First-principles data

Compound, Case, Functional, Remark, Result
"amorphous mixed oxide of indium, gallium and zinc in the atomic proportions 2:1:3", "Ga atom (bonded to 4 O; 3.11 Å from the defect) at interstitial H (charge -1; as a hydroxyl; nearest metals Zn at 2.6 Å, Zn at 2.6 Å, In at 2.6 Å, In at 2.8 Å and In at 2.8 Å)", r²SCAN, "such values missed their lab check; a learned potential made the glass; it may ionize in a larger cell; metals trap two of the electrons, and in HSE06 such forms are almost never as stable as charge +1; includes a lasting rearrangement of the glass; the sign means little, as η is near 1", ⁷¹Ga quadrupole coupling constant (C_Q) 13.3 MHz; asymmetry parameter of the nuclear quadrupole interaction 0.93
low-density a-InGaZnO₄ (ρ = 4.75 g/cm³), "Ga atom (bonded to 4 O; 3.18 Å from the defect) at interstitial H (charge +1; as a hydroxyl; nearest metals Ga at 2.4 Å, Zn at 2.6 Å, In at 2.7 Å, Ga at 3.2 Å and Zn at 3.3 Å)", LAK on r2SCAN geometries, "such values missed their lab check; a learned potential made the glass; includes a lasting rearrangement of the glass; the sign means little, as η is near 1", ⁷¹Ga quadrupole coupling constant (C_Q) 16.5 MHz
amorphous Ga-Zn-O with Ga:Zn = 1:2, "Ga atom (bonded to 4 O at 1.79 to 1.88 Å), no defects, quench #3", LAK on r2SCAN geometries, "such values missed their lab check; a learned potential made the glass; the sign means little, as η is near 1", ⁷¹Ga quadrupole coupling constant (C_Q) -14.2 MHz
amorphous-phase Ga₂O₃, "Ga atom (bonded to 4 O; 3.45 Å from the defect) at an O vacancy holding one H (charge -1; as H on metal; the missing O was bonded to 3 Ga; nearest metals Ga at 1.7 Å, Ga at 1.7 Å, Ga at 2.0 Å, Ga at 3.3 Å and Ga at 3.3 Å)", HSE06 on r2SCAN geometries, such values missed their lab check; a learned potential made the glass; metals trap two of the electrons, ⁷¹Ga quadrupole coupling constant (C_Q) 10.1 MHz